Computed values

PBEsol predicts that H2ZrMoO6 (R-3, No. 148) has a calculated band-gap energy of 1.26 eV.